First-principles data

K2SnS3 in P-1, triclinic | DFT (PBEsol) | density ρ: 2.76 g/cm^3 | energy relative to the most stable decomposition products: 1 meV per atom
NbSn2 in I4/mcm | r2SCAN meta-GGA | density ρ: 8.13 g/cm^3 | energy relative to the most stable decomposition products: 40 meV per atom | cohesive energy of the solid: 4.35 eV atom⁻¹ | Fermi-level density of states: 0.64 per eV per atom [experimental value: NbSn2 (Fddd): density = 8.08 g/cm³]
Co2PtN in Cmcm | r2SCAN meta-GGA | density ρ: 12.53 g/cm^3 | energy relative to the most stable decomposition products: 201 meV per atom | cohesive energy of the solid: 4.88 eV atom⁻¹ | Fermi-level density of states: 0.49 per eV per atom
TaMnSi in Pnma, orthorhombic | r2SCAN meta-GGA | density ρ: 10.53 g/cm^3 | energy relative to the most stable decomposition products: -79 meV per atom | cohesive energy of the solid: 5.84 eV atom⁻¹ | Fermi-level density of states: 0.25 per eV per atom
Ni2CuZn2Bi in P4/nmm | r2SCAN meta-GGA | density ρ: 9.28 g/cm^3 | energy relative to the most stable decomposition products: 102 meV per atom | cohesive energy of the solid: 3.12 eV atom⁻¹ | Fermi-level density of states: 0.32 per eV per atom
Ta2W9As in P4/nmm, tetragonal | DFT (PBEsol) | density ρ: 18.15 g/cm^3 | energy relative to the most stable decomposition products: 66 meV per atom | Fermi-level density of states: 0.31 per eV per atom
Ta2FeOsAl2 in P4/mmm, tetragonal | r2SCAN meta-GGA | density ρ: 12.32 g/cm^3 | energy relative to the most stable decomposition products: 240 meV per atom | cohesive energy of the solid: 6.18 eV atom⁻¹ | Fermi-level density of states: 0.63 per eV per atom
Mn4Ni6CuGe6 in Im-3m, cubic | r2SCAN meta-GGA | density ρ: 7.76 g/cm^3 | energy relative to the most stable decomposition products: 75 meV per atom | cohesive energy of the solid: 4.22 eV atom⁻¹ | Fermi-level density of states: 0.45 per eV per atom
Sb4OS3Br4 in P1 | r2SCAN meta-GGA | density ρ: 4.47 g/cm^3 | energy relative to the most stable decomposition products: 24 meV per atom | cohesive energy of the solid: 2.89 eV atom⁻¹
ScBr2 in P-3m1 | r2SCAN+D4 | density ρ: 4.26 g/cm^3 | energy relative to the most stable decomposition products: 40 meV per atom | Fermi-level density of states: 0.54 per eV per atom
LaTa7O19 in P-6c2, hexagonal | r2SCAN meta-GGA | density ρ: 8.40 g/cm^3 | energy relative to the most stable decomposition products: -14 meV per atom | cohesive energy of the solid: 7.42 eV atom⁻¹
cubic MoC | r2SCAN meta-GGA | density ρ: 8.65 g/cm^3 | cohesive energy of the solid: 6.46 eV atom⁻¹ | Fermi-level density of states: 0.583 per eV per atom [experimental value: density = 9.15 g/cm³ (fcc)]
CsPt4Si4 in I422, tetragonal | r2SCAN meta-GGA | density ρ: 9.89 g/cm^3 | cohesive energy of the solid: 5.10 eV atom⁻¹ | Fermi-level density of states: 0.302 per eV per atom
Mg2InGaI6 in P21/m, monoclinic | r2SCAN+rVV10 | density ρ: 4.74 g/cm^3 | energy relative to the most stable decomposition products: 43 meV per atom | cohesive energy of the solid: 2.68 eV atom⁻¹
V3Ni10Cu5Pb2 in Amm2, orthorhombic | r2SCAN meta-GGA | density ρ: 9.36 g/cm^3 | energy relative to the most stable decomposition products: 22 meV per atom | cohesive energy of the solid: 4.39 eV atom⁻¹ | Fermi-level density of states: 0.46 per eV per atom
TiIrVO6 in P-421m | r2SCAN meta-GGA | density ρ: 6.93 g/cm^3 | energy relative to the most stable decomposition products: 64 meV per atom | cohesive energy of the solid: 5.98 eV atom⁻¹
BaHf4N6 in Cmmm | r2SCAN meta-GGA | density ρ: 8.52 g/cm^3 | energy relative to the most stable decomposition products: 41 meV per atom | cohesive energy of the solid: 6.83 eV atom⁻¹
SrGeO3 in Ia-3, cubic | DFT (PBEsol) | density ρ: 5.24 g/cm^3 | energy relative to the most stable decomposition products: 93 meV per atom [experimental value: SrGeO3 (triclinic, P-1): density = 4.47 g/cm³ (direct density measurement)]
cubic CeO2 | r2SCAN meta-GGA | density ρ: 7.11 g/cm^3 | energy relative to the most stable decomposition products: -129 meV per atom | cohesive energy of the solid: 6.94 eV atom⁻¹ [experimental value: density = 7132 kg/m³, or 7.132 g/cm³ (296 K)]
Pd7Al13 in P3m1, trigonal | r2SCAN meta-GGA | density ρ: 5.65 g/cm^3 | energy relative to the most stable decomposition products: 13 meV per atom | cohesive energy of the solid: 4.47 eV atom⁻¹ | Fermi-level density of states: 0.20 per eV per atom
BiTi2O4 in C2/c, monoclinic | r2SCAN meta-GGA | density ρ: 5.39 g/cm^3 | energy relative to the most stable decomposition products: 86 meV per atom | cohesive energy of the solid: 6.05 eV atom⁻¹ | Fermi-level density of states: 0.17 per eV per atom
TiGe6NbMoF24 in P-1, triclinic | r2SCAN+U+rVV10 | density ρ: 3.92 g/cm^3 | energy relative to the most stable decomposition products: 17 meV per atom
BaSrLa2Mg2As2O12 in P42/nnm, tetragonal | r2SCAN meta-GGA | density ρ: 6.33 g/cm^3 | cohesive energy of the solid: 5.52 eV atom⁻¹
CaYHf2N4 in R-3m, rhombohedral | r2SCAN meta-GGA | density ρ: 8.70 g/cm^3 | cohesive energy of the solid: 6.67 eV atom⁻¹ | Fermi-level density of states: 0.147 per eV per atom